ωB97M-V//ωB97X-D3(BJ) gives the gas-phase dissociation Te(NEtMe)2⁻ → Te(NEtMe)⁻ + NEtMe (remark: not checked against measurements) a dissociation energy D_0 of 0.48 eV.
ωB97M-V//ωB97X-D3(BJ) gives the gas-phase dissociation Zr(NHMe)(NMe2)3⁺ → Zr(NHMe)(NMe2)2⁺ + NMe2 (remark: not checked against measurements) a dissociation energy D_0 of 2.18 eV.
ωB97M-V//ωB97X-D3(BJ) predicts that the gas-phase dissociation WF6(thf)⁺ (in loosely held pieces) → WF5(thf) + F⁺ (thf: tetrahydrofuran) (remark: not checked against measurements) has a dissociation energy D_0 of 11.84 eV.
ωB97M-V//ωB97X-D3(BJ) predicts that the gas-phase dissociation V(tBu)Cl3⁻ (rearranged) → VCl3 + tBu⁻ (remark: not checked against measurements) has a dissociation energy D_0 of 5.04 eV.
ωB97M-V//ωB97X-D3(BJ) predicts that the gas-phase dissociation InBr3(C2H4)⁻ (in loosely held pieces) → InBr2(C2H4) + Br⁻ (remark: not checked against measurements) has a dissociation energy D_0 of 2.08 eV.
ωB97M-V//ωB97X-D3(BJ) gives the gas-phase dissociation CoCp(C2Me2)(CO)⁺ → Co(C2Me2)(CO) + Cp⁺ (C2Me2: 2-butyne) (remark: not checked against measurements; the double hybrid and the other functionals disagree) a dissociation energy D_0 of 5.09 eV.
ωB97M-V//ωB97X-D3(BJ) gives the gas-phase dissociation TeMePh⁻ (in loosely held pieces) → TeMe⁻ + Ph (remark: not checked against measurements; the ion is at best metastable) a dissociation energy D_0 of 1.01 eV.
ωB97M-V//ωB97X-D3(BJ) predicts that the gas-phase dissociation RhCp(CO)(thf)⁺ → Rh(CO)(thf)⁺ + Cp (thf: tetrahydrofuran) (remark: not checked against measurements; a ground state's spin is unsure) has a dissociation energy D_0 of 3.46 eV.
ωB97M-V//ωB97X-D3(BJ) gives the gas-phase dissociation Ti(NMe2)3(O2CH)⁺ → Ti(NMe2)2(O2CH) + NMe2⁺ (rearranged) (remark: not checked against measurements) a dissociation energy D_0 of 1.61 eV.
ωB97M-V//ωB97X-D3(BJ) gives the gas-phase dissociation SnH3(hmds)⁺ → SnH2(hmds)⁺ + H (hmds: bis(trimethylsilyl)amido) (remark: not checked against measurements) a dissociation energy D_0 of 1.67 eV.
ωB97M-V//ωB97X-D3(BJ) predicts that the gas-phase dissociation V(NtBu)H3⁻ → V(NtBu)H2⁻ + H (remark: not checked against measurements; unsure, as CCSD(T) disagrees) has a dissociation energy D_0 of 2.38 eV.
ωB97M-V//ωB97X-D3(BJ) gives the gas-phase dissociation SeH(OSiMe3)⁻ → Se(OSiMe3) + H⁻ (remark: not checked against measurements) a dissociation energy D_0 of 3.13 eV.